amorphous Al2O3 with 7.2 OH per nm², reaction O-H* + MoCl5 → O-MoCl4* + HCl at a full inhibitor layer of bis(dimethylamino)dimethylsilane (bound by SiMe2(NMe2)2 + H* → SiC4H12N* + C2H7N; 1.8 per nm²), less one molecule per cell,, 1.11 nm² cell, gas at 10 Pa / transition-state theory on rev-vdW-DF2//r²SCAN+rVV10 (remark: not checked against measurements; one patch of a glass that a learned potential made; the slab has a lower form; with estimated vibrations) / log10 of the net turnover frequency in s⁻¹ at 250 °C, neglecting competing reactions 4.1 / log10 of the net turnover frequency in s⁻¹ at 400 °C, neglecting competing reactions 4.1 / log10 of the net turnover frequency in s⁻¹ at 550 °C, neglecting competing reactions 4.0
clean (0001) surface of ruthenium, reaction [C5H7O2]* + Ru(chd)(CO)3 → [C5H7O2]Ru(chd)(CO)2* + CO (Ru(chd)(CO)3 = tricarbonyl(1,3-cyclohexadiene)ruthenium) at a full inhibitor layer of acetylacetone (enol) (bound by Hacac → C5H7O2* + ½ H2; 2.5 per nm²), cell footprint 1.57 nm², gas pressure set to 10 Pa / transition-state theory on rev-vdW-DF2//r²SCAN+rVV10 (remark: not checked against measurements; an unconfirmed saddle; with estimated vibrations) / log10 of the net turnover frequency in s⁻¹ at 150 °C, neglecting competing reactions -18.3 / log10 of the net turnover frequency in s⁻¹ at 250 °C, neglecting competing reactions -15.6 / log10 of the net turnover frequency in s⁻¹ at 350 °C, neglecting competing reactions -13.7
clean (110) surface of molybdenum, reaction MoCl5 → MoCl4* + Cl* at a full inhibitor layer of phenol (bound by phenol → C6H5O* + ½ H2; 2.6 per nm²), cell footprint 1.54 nm², gas pressure set to 10 Pa / transition-state theory on rev-vdW-DF2//r²SCAN+rVV10 (remark: not checked against measurements; each molecule is taken to wait as the bound ion; the adsorbed precursor is ionized, so this holds only at about one per cell; the product can fall back, so it assumes a further step that takes 1 s; with estimated vibrations) / log10 of the net turnover frequency in s⁻¹ at 250 °C, neglecting competing reactions -9.1 / log10 of the net turnover frequency in s⁻¹ at 400 °C, neglecting competing reactions -10.2 / log10 of the net turnover frequency in s⁻¹ at 550 °C, neglecting competing reactions -10.9
clean (111) surface of copper, reaction CoCp2 → C10H9Co* + H* (by C-H scission; CoCp2 = bis(cyclopentadienyl)cobalt) at a full inhibitor layer of butanethiol (bound by BuSH → C4H9S* + ½ H2; 6.1 per nm²), cell footprint 1.48 nm², gas pressure set to 10 Pa / transition-state theory on rev-vdW-DF2//r²SCAN+rVV10 (remark: not checked against measurements; a structure isn't fully relaxed; a surface atom is drawn up, over an unknown barrier; from a constrained structure, not a true saddle; includes a rearrangement of the surface; the final products' energy is unknown; the inhibitors move aside, over an unknown barrier; with estimated vibrations) / log10 of the net turnover frequency in s⁻¹ at 150 °C, neglecting competing reactions -44.5 / log10 of the net turnover frequency in s⁻¹ at 250 °C, neglecting competing reactions -36.3 / log10 of the net turnover frequency in s⁻¹ at 350 °C, neglecting competing reactions -30.6
a-Ta2O5 (4.7 OH/nm²), reaction OH* + BuSH → SBu* + H2O (BuSH = butanethiol), cell footprint 1.27 nm², gas pressure set to 10 Pa / transition-state theory on r²SCAN+rVV10 (remark: this method missed its lab check on sticking probabilities; a lower path may exist; one patch of a glass that a learned potential made; the slab has a lower form) / log10 of the net turnover frequency in s⁻¹ at 150 °C, neglecting competing reactions -0.2 / log10 of the net turnover frequency in s⁻¹ at 250 °C, neglecting competing reactions -0.3 / log10 of the net turnover frequency in s⁻¹ at 350 °C, neglecting competing reactions -0.5 / log10 of the net turnover frequency in s⁻¹ at 450 °C, neglecting competing reactions -0.7
a-SiO2 (4.1 OH/nm²), reaction O-H* + MoO2Br2 → O-MoO2Br* + HBr at a full inhibitor layer of (dimethylamino)trimethylsilane (bound by SiMe3(NMe2) + H* → SiC3H9* + C2H7N; 2.8 per nm²), less one molecule per cell,, cell footprint 1.45 nm², gas pressure set to 10 Pa / transition-state theory on optB88-vdW//r²SCAN+rVV10 (remark: not checked against measurements; one patch of a glass that a learned potential made; the slab has a lower form; with estimated vibrations) / log10 of the net turnover frequency in s⁻¹ at 250 °C, neglecting competing reactions -1.7 / log10 of the net turnover frequency in s⁻¹ at 400 °C, neglecting competing reactions -1.5 / log10 of the net turnover frequency in s⁻¹ at 550 °C, neglecting competing reactions -1.3
amorphous HfO2 with 6.7 OH per nm², reaction Hhfac → hfac* + H* (by O-H scission; Hhfac = hexafluoroacetylacetone (enol)), 1.19 nm² cell, gas at 10 Pa / transition-state theory on rev-vdW-DF2//r²SCAN+rVV10 (remark: this method missed its lab check on sticking probabilities; no saddle was found; one patch of a glass that a learned potential made; the product can fall back, so it assumes a further step that takes 1 s) / log10 of the net turnover frequency in s⁻¹ at 150 °C, neglecting competing reactions 1.6 / log10 of the net turnover frequency in s⁻¹ at 250 °C, neglecting competing reactions -1.5 / log10 of the net turnover frequency in s⁻¹ at 350 °C, neglecting competing reactions -3.6 / log10 of the net turnover frequency in s⁻¹ at 450 °C, neglecting competing reactions -5.1
clean TiN(100), reaction [C2F3O2]* + Ru(tmm)(CO)3 → [C2F3O2]Ru(tmm)(CO)2* + CO (Ru(tmm)(CO)3 = tricarbonyl(trimethylenemethane)ruthenium) at a full inhibitor layer of CF3COOH (bound by CF3COOH → C2O2F3* + ½ H2; 5.6 per nm²), less one molecule per cell,, cell footprint 1.78 nm², gas pressure set to 10 Pa / transition-state theory on rev-vdW-DF2//r²SCAN+rVV10 (remark: not checked against measurements; from a constrained structure, not a true saddle; its electronic state is in doubt; the final products' energy is unknown; with estimated vibrations) / log10 of the net turnover frequency in s⁻¹ at 150 °C, neglecting competing reactions -63.1 / log10 of the net turnover frequency in s⁻¹ at 250 °C, neglecting competing reactions -51.5 / log10 of the net turnover frequency in s⁻¹ at 350 °C, neglecting competing reactions -43.6
clean (110) surface of tungsten, reaction Ru(tmm)(CO)3 → C7H5O3Ru* + H* (by C-H scission; Ru(tmm)(CO)3 = tricarbonyl(trimethylenemethane)ruthenium) at a full inhibitor layer of acetic acid (bound by AcOH → C2H3O2* + ½ H2; 7.4 per nm²), less one molecule per cell,, cell footprint 1.48 nm², gas pressure set to 10 Pa / transition-state theory on r²SCAN+rVV10 (remark: not checked against measurements; a lower path may exist; assumes that the H is carried off; with estimated vibrations) / log10 of the net turnover frequency in s⁻¹ at 150 °C, neglecting competing reactions -32.6 / log10 of the net turnover frequency in s⁻¹ at 250 °C, neglecting competing reactions -27.0 / log10 of the net turnover frequency in s⁻¹ at 350 °C, neglecting competing reactions -23.2
amorphous Si3N4 with 4.3 NH2 and 4.3 NH per nm², reaction [C5HF6O2]* + Hf(NMe2)4 → NMe2* + [C5HF6O2]Hf(NMe2)3 (Hf(NMe2)4 = tetrakis(dimethylamido)hafnium) at a full inhibitor layer of hexafluoroacetylacetone (enol) (bound by Hhfac + NH2* → C5HO2F6* + NH3; 1.7 per nm²), less one molecule per cell,, 1.16 nm² cell, gas at 10 Pa / transition-state theory on optB88-vdW//r²SCAN+rVV10 (remark: not checked against measurements; from a constrained structure, not a true saddle; its edge-sharing tetrahedra may be unusually reactive; one patch of a glass that a learned potential made; the slab has a lower form; with estimated vibrations) / log10 of the net turnover frequency in s⁻¹ at 150 °C, neglecting competing reactions -20.2 / log10 of the net turnover frequency in s⁻¹ at 250 °C, neglecting competing reactions -17.1 / log10 of the net turnover frequency in s⁻¹ at 350 °C, neglecting competing reactions -15.1
bare NiAl(110), reaction MoO2Cl2 → MoO2Cl* + Cl*, 0.92 nm² cell, gas at 10 Pa / transition-state theory on optB88-vdW//r²SCAN+rVV10 (remark: r2SCAN+rVV10 missed its lab check on sticking probabilities; a higher saddle may lie on the way; a structure isn't fully relaxed; the product can fall back, so it assumes a further step that takes 1 s) / log10 of the net turnover frequency in s⁻¹ at 150 °C, neglecting competing reactions -0.9 / log10 of the net turnover frequency in s⁻¹ at 250 °C, neglecting competing reactions -0.6 / log10 of the net turnover frequency in s⁻¹ at 350 °C, neglecting competing reactions -0.4 / log10 of the net turnover frequency in s⁻¹ at 450 °C, neglecting competing reactions -0.3
a-TiO2 (4.1 OH/nm²), reaction SiMe2(NMe2)2 → SiMe2(NMe2)* + NMe2* (SiMe2(NMe2)2 = bis(dimethylamino)dimethylsilane), cell footprint 1.46 nm², gas pressure set to 10 Pa / transition-state theory on r²SCAN+rVV10 (remark: this method missed its lab check on sticking probabilities; a lower path may exist; one patch of a glass that a learned potential made; the product can fall back, so it assumes a further step that takes 1 s; with estimated vibrations) / log10 of the net turnover frequency in s⁻¹ at 150 °C, neglecting competing reactions -3.2 / log10 of the net turnover frequency in s⁻¹ at 250 °C, neglecting competing reactions -6.0 / log10 of the net turnover frequency in s⁻¹ at 350 °C, neglecting competing reactions -8.0 / log10 of the net turnover frequency in s⁻¹ at 450 °C, neglecting competing reactions -9.4
Co(0001)-(1×1)-H with H in fcc sites, reaction aniline → C6H6N* + H* (by C-H scission), cell footprint 0.84 nm², gas pressure set to 10 Pa / transition-state theory on r²SCAN+rVV10 (remark: this method missed its lab check on sticking probabilities; assumes that the H is carried off; with estimated vibrations) / log10 of the net turnover frequency in s⁻¹ at 150 °C, neglecting competing reactions -18.6 / log10 of the net turnover frequency in s⁻¹ at 250 °C, neglecting competing reactions -15.2 / log10 of the net turnover frequency in s⁻¹ at 350 °C, neglecting competing reactions -12.9 / log10 of the net turnover frequency in s⁻¹ at 450 °C, neglecting competing reactions -11.2
Cu2O(100) with 5.6×10¹⁴ cm⁻² bridging OH (copper native oxide model), reaction Ru(EtCp)2 → C14H17Ru* + H* (by C-H scission; Ru(EtCp)2 = bis(ethylcyclopentadienyl)ruthenium) at a full inhibitor layer of aniline (bound by aniline + OH* → C6H6N* + H2O; 4.2 per nm²), cell footprint 1.43 nm², gas pressure set to 10 Pa / transition-state theory on optB88-vdW//r²SCAN+rVV10 (remark: not checked against measurements; a surface atom is drawn up, over an unknown barrier; from a constrained structure, not a true saddle; the final products' energy is unknown; with estimated vibrations) / log10 of the net turnover frequency in s⁻¹ at 150 °C, neglecting competing reactions -32.2 / log10 of the net turnover frequency in s⁻¹ at 250 °C, neglecting competing reactions -26.1 / log10 of the net turnover frequency in s⁻¹ at 350 °C, neglecting competing reactions -21.9
amorphous MoO3 with 4.1 OH/nm² (model of the native oxide on Mo), reaction butanal → butanal* (bound by its C and its O), cell footprint 1.46 nm², gas pressure set to 10 Pa / transition-state theory on optB88-vdW//r²SCAN+rVV10 (remark: r2SCAN+rVV10 missed its lab check on sticking probabilities; a lower path may exist; one patch of a glass that a learned potential made; the product can fall back, so it assumes a further step that takes 1 s; with estimated vibrations) / log10 of the net turnover frequency in s⁻¹ at 150 °C, neglecting competing reactions -8.3 / log10 of the net turnover frequency in s⁻¹ at 250 °C, neglecting competing reactions -9.4 / log10 of the net turnover frequency in s⁻¹ at 350 °C, neglecting competing reactions -10.2 / log10 of the net turnover frequency in s⁻¹ at 450 °C, neglecting competing reactions -10.8